- gas-phase dissociative ionization e⁻ + Mn(EtCp)(OH) → Mn(EtCp)⁺ + OH + 2 e⁻: r²SCAN-D4//ωB97X-D3(BJ) (remark: not checked against measurements) minimum energy thermochemically required for the reaction at 0 K 10.70 eV
- gas-phase reaction of the precursor Ru(cod)(CO)2 with the co-reactant CH3OH, giving RuH(CH3O)(cod)(CO)2 by oxidative addition, cod: 1,5-cyclooctadiene: PW6B95-D3(BJ)//ωB97X-D3(BJ) (remark: the same calculation in ωB97M-V missed its lab check on transition metals' reaction enthalpies) H(products) − H(reactants) at 298 K -25.4 kJ mol⁻¹